We ran PBEsol on CSi5 in P3m1 and found that its DOS near E_F (about ±0.2 eV) is 0.133 states/eV per atom, its G_Hill is 56.91 GPa, its Young's modulus (Voigt–Reuss–Hill average) is 144.0 GPa, its stiffness matrix element C11 is 157.4 GPa, its stiffness matrix element C12 is 53.59 GPa and its stiffness matrix element C13 is 65.48 GPa.

We ran MACE-MPA-0 (machine-learned potential) on rhombohedral FeBiO3 (+1% [0001] uniaxial strain) (remark: not the ground state) and found that its elastic strain energy is 0.478 meV atom⁻¹ and its uniaxial stress (tension positive) is 1.169 GPa.

We ran PBEsol on Laves phase Bi2K (remark: doubtful) and found that its DOS near E_F (about ±0.2 eV) is 0.618 states/eV per atom.

When SrCdVO4 in I4mm is calculated with PBE, the formation energy per atom is -2.10 eV per atom.